optB88-vdW predicts that neutral H at an interstitial site in tetragonal SrAgO2 (P4/mmm, #123) (supercell size: 32 atoms) has an electronic density of states near the Fermi level (within about 0.4 eV) of 0.127 states/eV per atom. vdW-DF-cx gives cubic Mo (Im-3m, #229) an electronic density of states near the Fermi level (within about 0.4 eV) of 0.670 states/eV per atom.